Q: What does GGA-PBEsol give for the (10-1) face of monoclinic MoCo (space group P21/m, No. 11)?
A: The surface energy is 3.14 J/m2.

Q: What does r²SCAN give for orthorhombic CsPbBi (space group C2221, No. 20)?
A: The cell volume per atom is 44.2 Å3/atom.